Computed values

Lu<sub>3</sub>ScBi<sub>4</sub> (space group No. 221)
functional: DFT-r2SCAN
E<sub>f</sub>: -0.9 eV/atom

TlTaCl<sub>6</sub> (space group No. 15)
functional: r²SCAN+rVV10
E<sub>f</sub>: -1.6 eV/atom

tellurium(IV) oxide (space group No. 62)
functional: DFT-r2SCAN
E<sub>f</sub>: -1.0 eV/atom
measured: TeO2 (P41212): formation enthalpy = -77.3 kcal/mol (298 K)

RuPdP<sub>4</sub> (space group No. 4)
functional: r²SCAN+rVV10
E<sub>f</sub>: -0.5 eV/atom

Ba<sub>3</sub>NbN<sub>3</sub> (space group No. 176)
functional: DFT-PBEsol
E<sub>f</sub>: -0.8 eV/atom

LuCd3 (space group Cmcm)
functional: DFT-r2SCAN
E<sub>f</sub>: -0.3 eV/atom

HgTl<sub>2</sub>Sb (space group No. 129)
functional: DFT-r2SCAN
E<sub>f</sub>: 0.0 eV/atom

RbZnPS<sub>4</sub> (space group No. 82)
functional: r²SCAN+rVV10
E<sub>f</sub>: -0.8 eV/atom

aluminum orthovanadate (space group No. 74)
functional: DFT-r2SCAN
E<sub>f</sub>: -2.8 eV/atom

Li<sub>3</sub>InO<sub>3</sub> (space group No. 162)
functional: r²SCAN+rVV10
E<sub>f</sub>: -1.9 eV/atom

CsYZnSe3 (space group Cmcm)
functional: r²SCAN+rVV10
E<sub>f</sub>: -1.7 eV/atom

LiMgPdSn (space group F-43m)
functional: DFT-PBEsol
E<sub>f</sub>: -0.6 eV/atom

KBi (space group P4/mmm)
functional: r²SCAN+rVV10
E<sub>f</sub>: -0.4 eV/atom

Cs<sub>2</sub>Ti<sub>3</sub>O<sub>7</sub> (space group No. 113)
functional: r²SCAN+rVV10
E<sub>f</sub>: -3.0 eV/atom

zinc antimony nitride (space group No. 44)
functional: DFT-r2SCAN
E<sub>f</sub>: 0.0 eV/atom

FeGa<sub>4</sub>As<sub>4</sub>Se (space group No. 8)
functional: r²SCAN+rVV10
E<sub>f</sub>: -0.4 eV/atom

Zr<sub>2</sub>GaSb<sub>3</sub> (space group No. 115)
functional: DFT-r2SCAN
E<sub>f</sub>: -0.7 eV/atom

LaCCl (space group C2/m)
functional: DFT-r2SCAN
E<sub>f</sub>: -1.5 eV/atom

cesium diiodobromide (space group No. 160)
functional: r²SCAN+rVV10
E<sub>f</sub>: -1.0 eV/atom

PbMgF<sub>4</sub> (space group No. 36)
functional: DFT-r2SCAN
E<sub>f</sub>: -3.2 eV/atom

beryllium titanate (space group No. 12)
functional: DFT-r2SCAN
E<sub>f</sub>: -3.1 eV/atom

rubidium hexafluoridobromate(V) (space group No. 166)
functional: DFT-r2SCAN
E<sub>f</sub>: -1.6 eV/atom

EuS<sub>2</sub> (space group No. 140)
functional: DFT-r2SCAN
E<sub>f</sub>: -1.6 eV/atom

Nb<sub>2</sub>NF<sub>7</sub> (space group No. 12)
functional: r²SCAN+D4
E<sub>f</sub>: -3.0 eV/atom